Computed values

When Bi<sub>2</sub>AcLi<sub>2</sub>K [P-3m1] is calculated with r2SCAN+rVV10 shifted to the HSE06 gap, the refractive index extrapolated to infinite wavelength is 3.25, the ε<sub>inf</sub> is 10.6, the refractive index at 589 nm is 4.13, the optical birefringence (λ → ∞) is 0.044, the birefringence value (Δn) at λ = 589 nm is 1.299 and the energy at which direct absorption first reaches 1 per micrometre is 1.49 eV.
We ran r2SCAN+U shifted to the HSE06 gap on Cr3Ti3Nb2O16 [P1] and found that its refractive index extrapolated to infinite wavelength is 2.28, its ε<sub>inf</sub> is 5.22, its refractive index at 589 nm is 2.49, its optical birefringence (λ → ∞) is 0.250, its birefringence value (Δn) at λ = 589 nm is 0.496 and its energy at which direct absorption first reaches 1 per micrometre is 1.95 eV.
When Rb<sub>2</sub>GeI<sub>2</sub>Cl<sub>2</sub> [I4/mmm] is calculated with r2SCAN+rVV10 shifted to the HSE06 gap, the refractive index extrapolated to infinite wavelength is 2.12, the ε<sub>inf</sub> is 4.50, the refractive index at 589 nm is 2.61, the optical birefringence (λ → ∞) is 0.037, the birefringence value (Δn) at λ = 589 nm is 0.457 and the energy at which direct absorption first reaches 1 per micrometre is 2.08 eV.
When Cu<sub>2</sub>Y<sub>2</sub>Sr<sub>2</sub>O<sub>7</sub> [Ima2] is calculated with r2SCAN shifted to the HSE06 gap, the refractive index extrapolated to infinite wavelength is 2.11, the ε<sub>inf</sub> is 4.46, the refractive index at 589 nm is 2.23, the optical birefringence (λ → ∞) is 0.288, the birefringence value (Δn) at λ = 589 nm is 0.402 and the reciprocal dispersive power is 11.
When Pt<sub>2</sub>Li<sub>5</sub>H<sub>9</sub> [I4/mcm] is calculated with r2SCAN shifted to the HSE06 gap, the refractive index extrapolated to infinite wavelength is 2.25, the ε<sub>inf</sub> is 5.06, the refractive index at 589 nm is 2.40, the optical birefringence (λ → ∞) is 0.141, the birefringence value (Δn) at λ = 589 nm is 0.218 and the energy at which direct absorption first reaches 1 per micrometre is 3.25 eV.
We ran r2SCAN+rVV10 shifted to the HSE06 gap on Cs2PaTeI5 [I4mm] and found that its refractive index extrapolated to infinite wavelength is 2.13, its ε<sub>inf</sub> is 4.54, its refractive index at 589 nm is 2.36, its optical birefringence (λ → ∞) is 0.131, its birefringence value (Δn) at λ = 589 nm is 0.229 and its energy at which direct absorption first reaches 1 per micrometre is 2.30 eV.
We ran r2SCAN+rVV10 shifted to the HSE06 gap on InNaRbBr<sub>3</sub> [P2<sub>1</sub>/m] and found that its refractive index extrapolated to infinite wavelength is 1.79, its ε<sub>inf</sub> is 3.22, its refractive index at 589 nm is 1.86, its optical birefringence (λ → ∞) is 0.034, its birefringence value (Δn) at λ = 589 nm is 0.046 and its reciprocal dispersive power is 16.
When ZrPbCl<sub>6</sub> [C2/m] is calculated with r2SCAN+rVV10 shifted to the HSE06 gap, the refractive index extrapolated to infinite wavelength is 1.99, the ε<sub>inf</sub> is 3.95, the refractive index at 589 nm is 2.06, the optical birefringence (λ → ∞) is 0.146, the birefringence value (Δn) at λ = 589 nm is 0.180 and the reciprocal dispersive power is 18.
When ZnPbRb<sub>2</sub>Cl<sub>6</sub> [R-3] is calculated with r2SCAN+rVV10 shifted to the HSE06 gap, the refractive index extrapolated to infinite wavelength is 1.85, the ε<sub>inf</sub> is 3.43, the refractive index at 589 nm is 1.90, the optical birefringence (λ → ∞) is 0.025, the birefringence value (Δn) at λ = 589 nm is 0.028 and the reciprocal dispersive power is 23.
We ran r2SCAN shifted to the HSE06 gap on Ca2AuAs [Fm-3m] and found that its refractive index extrapolated to infinite wavelength is 5.57, its ε<sub>inf</sub> is 31.0, its refractive index at 589 nm is 3.80, its energy at which direct absorption first reaches 1 per micrometre is 0.55 eV, its theoretical offset of the absorption onset above the band gap is 0.16 eV and its energy at which direct absorption first reaches 10 per micrometre is 0.81 eV.
When Li<sub>2</sub>FeHP<sub>2</sub>O<sub>8</sub> [P2<sub>1</sub>] is calculated with r2SCAN+U shifted to the HSE06 gap, the refractive index extrapolated to infinite wavelength is 1.72, the ε<sub>inf</sub> is 2.95, the refractive index at 589 nm is 1.75, the optical birefringence (λ → ∞) is 0.024, the birefringence value (Δn) at λ = 589 nm is 0.029 and the reciprocal dispersive power is 25.
We ran r2SCAN+rVV10 shifted to the HSE06 gap on ZrCdCl<sub>6</sub> [P-31m] and found that its refractive index extrapolated to infinite wavelength is 1.86, its ε<sub>inf</sub> is 3.46, its refractive index at 589 nm is 1.91, its optical birefringence (λ → ∞) is 0.082, its birefringence value (Δn) at λ = 589 nm is 0.089 and its reciprocal dispersive power is 25.
We ran r2SCAN+U shifted to the HSE06 gap on Rb<sub>7</sub>GdFe<sub>6</sub>O<sub>34</sub>P<sub>8</sub> [P-1] and found that its refractive index extrapolated to infinite wavelength is 1.70, its ε<sub>inf</sub> is 2.89, its refractive index at 589 nm is 1.73, its optical birefringence (λ → ∞) is 0.039, its birefringence value (Δn) at λ = 589 nm is 0.050 and its reciprocal dispersive power is 26.
We ran r2SCAN shifted to the HSE06 gap on Bi<sub>4</sub>Pd<sub>3</sub>Zr<sub>3</sub> [I-43d] and found that its refractive index extrapolated to infinite wavelength is 5.70, its ε<sub>inf</sub> is 32.5, its refractive index at 589 nm is 4.84, its energy at which direct absorption first reaches 1 per micrometre is 1.01 eV, its theoretical offset of the absorption onset above the band gap is 0.24 eV and its energy at which direct absorption first reaches 10 per micrometre is 1.13 eV.
When Bi<sub>2</sub>AcO<sub>4</sub>Br [P4/mmm] is calculated with r2SCAN shifted to the HSE06 gap with spin–orbit coupling, the refractive index extrapolated to infinite wavelength is 2.32, the ε<sub>inf</sub> is 5.40, the refractive index at 589 nm is 2.47, the optical birefringence (λ → ∞) is 0.219, the birefringence value (Δn) at λ = 589 nm is 0.278 and the energy at which direct absorption first reaches 1 per micrometre is 2.78 eV.
We ran r2SCAN+rVV10 shifted to the HSE06 gap on C<sub>6</sub>H<sub>4</sub>N<sub>2</sub>S<sub>2</sub> [P2<sub>1</sub>/c] and found that its refractive index extrapolated to infinite wavelength is 1.96, its ε<sub>inf</sub> is 3.86, its refractive index at 589 nm is 2.06, its optical birefringence (λ → ∞) is 0.504, its birefringence value (Δn) at λ = 589 nm is 0.628 and its reciprocal dispersive power is 12.